Simulation summary

GGA-PBEsol predicts that Be2SnGeAs4 in I-4 has a lowest optical phonon frequency at Γ (imaginary shown as negative) of 83.14 cm-1.
HISS gives Sc5InYN7 in R3m, no. 160 a computed band gap Eg of 1.79 eV.